compound	case	method	remark	result
alpha-quartz SiO₂	Sn–S complex (Sn_Si–S_O), total spin moment of 0 μB in the 0 charge state and 1 μB in the -1 charge state	DD-r²SCAN	such values missed their lab check	ΔE_rel at q = 0, initial geometry q = -1 2.00 eV; ΔE_rel at q = -1, initial geometry q = 0 2.02 eV
diamond cubic Si	C–Au complex (Cᵢ–Au_Si), total spin moment of 0 μB in the -1 charge state and 1 μB in the -2 charge state	DFT-r2SCAN	the same atoms are lower as another defect; the spin is unsure; may be a broken-symmetry spin state; one charge would lose its carrier to a band; such values missed their lab check	ΔE_rel at q = -1, initial geometry q = -2 0.07 eV; Huang–Rhys factor for lattice relaxation after the charge-state change -2 → -1, evaluated in charge state -1 3.3; energy of the effective phonon mode at charge -1, 1D configuration coordinate for the -1/-2 transition 21 meV; ΔE_rel at q = -2, initial geometry q = -1 0.05 eV; Huang–Rhys factor for lattice relaxation after the charge-state change -1 → -2, evaluated in charge state -2 2.7; energy of the effective phonon mode at charge -2, 1D configuration coordinate for the -1/-2 transition 20 meV
alpha-Al₂O₃	Ag interstitial (Agᵢ), total spin moment of 2 μB in the +3 charge state and 1 μB in the +2 charge state	DD-r²SCAN	the same atoms are lower as another defect; such values missed their lab check	ΔE_rel at q = +3, initial geometry q = +2 1.23 eV; Huang–Rhys factor for lattice relaxation after the charge-state change +2 → +3, evaluated in charge state +3 17; energy of the effective phonon mode at charge +3, 1D configuration coordinate for the +3/+2 transition 62 meV; ΔE_rel at q = +2, initial geometry q = +3 1.34 eV; Huang–Rhys factor for lattice relaxation after the charge-state change +3 → +2, evaluated in charge state +2 18; energy of the effective phonon mode at charge +2, 1D configuration coordinate for the +3/+2 transition 64 meV